DFT results

With PW91, we obtain for Al (started as I4/mmm) a DOS near EF (about ±0.2 eV) of 0.386 states/eV per atom and an average vF of 14.86 10⁵ m/s. With WC, we obtain for GeSi2C2Sn (Imm2) a DOS near EF (about ±0.2 eV) of 0.251 states/eV per atom. Calculations on CuPt-type GaAs0.5Sb0.5 with LAK (remark: doubtful) yield a DOS near EF (about ±0.2 eV) of 0.006 states/eV per atom. Calculations on Mo2NbCN2 (Pm) (-1.2% biaxial strain in the (001) plane) with DFT-PBE yield a DOS near EF (about ±0.2 eV) of 0.412 states/eV per atom. With DFT-PBEsol, we obtain for FeRu (P4/mmm) (+1% uniaxial strain along [100], other dimensions held) (remark: doubtful) a DOS near EF (about ±0.2 eV) of 1.362 states/eV per atom, an average vF of 4.394 10⁵ m/s, an energy difference ΔE with respect to the unstrained lattice of 2.079 meV atom⁻¹ and an axial stress under uniaxial loading (tensile positive) of 5.934 GPa. With rev-vdW-DF2, we obtain for GaAlPSb (R3m) a DOS near EF (about ±0.2 eV) of 0.041 states/eV per atom. Calculations on TaNbW5Mo (R3m) (+1.6% biaxial strain in the (0001) plane, other dimensions held) with DFT-r2SCAN (remark: doubtful) yield a DOS near EF (about ±0.2 eV) of 0.380 states/eV per atom. Calculations on PdMg2Zn (P4/mmm) with DFT-PBEsol yield a DOS near EF (about ±0.2 eV) of 0.292 states/eV per atom and an average vF of 10.56 10⁵ m/s. With WC, we obtain for CuAl (Pm-3m) a DOS near EF (about ±0.2 eV) of 0.300 states/eV per atom and an average vF of 8.920 10⁵ m/s. With DFT (LDA), we obtain for Na6CSe (P-6m2) a DOS near EF (about ±0.2 eV) of 0.227 states/eV per atom. With PW91, we obtain for rock-salt NbC (Fm-3m) (on the lattice of NbN) a DOS near EF (about ±0.2 eV) of 0.367 states/eV per atom and an average vF of 8.042 10⁵ m/s. Calculations on calcite-type TiBO3 with DFT-PBEsol yield a DOS near EF (about ±0.2 eV) of 0.633 states/eV per atom, a spin polarization around the Fermi energy of 99.99 % and a largest atomic spin magnetic moment of 0.805 μ_B.